{"formula": "L12 Pd3Fe", "xc": "PET-OMat-S (machine-learned potential)", "V/N [Å^3/atom]": 14.7}
{"formula": "Ta3VO10", "sg": "Amm2", "case": "+3% shear strain between [001] and [100]", "xc": "PBE", "remark": "doubtful", "effective mass of electrons [m_0]": 1.84}
{"formula": "ordered WSe0.5Te1.5", "sg": "No. 187", "case": "P3m1 ordered phase, 0% dissimilar pairs", "xc": "rev-vdW-DF2", "hole conductivity effective mass (directional harmonic mean) [m_0]": 0.602, "total energy minus that of the P3m1 configuration in which 7% of pairs are unlike [meV per atom]": 1.801}
{"formula": "KLaTi2O6", "sg": "Amm2", "xc": "PBE", "lattice constant a [Å]": 7.869, "unit-cell edge length b [Å]": 5.584, "c [Å]": 5.600, "crystallographic density D_x [g/cm^3]": 4.990, "average nearest-neighbour interatomic distance [Å]": 2.072, "shortest O–X distance (X in the first shell) [Å]": 1.901}
{"formula": "GeSn5", "sg": "P3m1", "xc": "PBEsol", "V/N [Å^3/atom]": 32.8}
{"formula": "Au1 Cl2 Li1", "sg": "No. 156", "xc": "PBE", "formation enthalpy [eV/atom]": -0.86}
{"formula": "ordered Sc0.4In0.4Ga0.2N", "sg": "No. 160", "xc": "LDA", "effective mass of electrons [m_0]": 0.46}
{"formula": "Mn3 Sn1", "sg": "No. 194", "case": "+1% equibiaxial strain in (0001)", "xc": "PBEsol", "lattice constant a [Å]": 5.421, "c [Å]": 4.225, "crystallographic density D_x [g/cm^3]": 8.757, "average nearest-neighbour interatomic distance [Å]": 2.508, "shortest Mn–X distance (X in the first shell) [Å]": 2.439, "longest Mn bond length in the first coordination shell [Å]": 2.982}
{"formula": "ordered Sc0.8Al0.1In0.1N", "sg": "No. 10", "case": "+1.5% equibiaxial strain in (001)", "xc": "LDA", "remark": "doubtful", "energy difference ΔE with respect to the unstrained lattice [meV per atom]": 7.374}
{"formula": "ordered GeS0.25Se0.25Te0.5", "sg": "No. 12", "case": "at p = 1 GPa", "xc": "LDA", "lattice constant a [Å]": 13.10, "unit-cell edge length b [Å]": 3.979, "c [Å]": 6.892, "crystallographic density D_x [g/cm^3]": 6.170, "average nearest-neighbour interatomic distance [Å]": 2.748, "shortest Se–X distance (X in the first shell) [Å]": 2.758}
{"formula": "Na3LiI4", "sg": "P-43m", "xc": "PW91", "incompressibility [GPa]": 11}
{"formula": "ordered Cd0.4Zn0.6S0.6Se0.4", "sg": "No. 160", "xc": "r²SCAN", "calculated minimum direct band gap [eV]": 1.365}
{"formula": "Ba1 O9 Sr2 Ti3", "sg": "No. 164", "case": "+1% equibiaxial strain in (0001)", "xc": "r²SCAN", "lattice constant a [Å]": 5.633, "c [Å]": 6.786, "crystallographic density D_x [g/cm^3]": 5.345, "average nearest-neighbour interatomic distance [Å]": 2.138, "shortest O–X distance (X in the first shell) [Å]": 1.977, "longest O bond length in the first coordination shell [Å]": 1.986}
{"formula": "half-Heusler HfNiSi", "xc": "PBE", "second-order elastic constant C44 [GPa]": 88.56, "polycrystalline Poisson's ratio ν (Hill average)": 0.262, "polycrystalline longitudinal sound velocity [km/s]": 5.457, "polycrystalline transverse sound velocity [km/s]": 3.100, "Debye temperature from elastic wave velocities [K]": 406.2}
{"formula": "ordered ScIn0.5Ga0.5O3", "sg": "No. 146", "xc": "GW (G₀W₀@PBE)", "calculated electronic band gap [eV]": 4.73}
{"formula": "Hf1 N6 Ti1 Zr4", "sg": "No. 8", "case": "-3.6% (100) biaxial strain, out-of-plane dimension fixed", "xc": "optB88-vdW", "near-Fermi-level density of states (DOS, window half-width ≈ 0.4 eV) [states/eV per atom]": 0.284}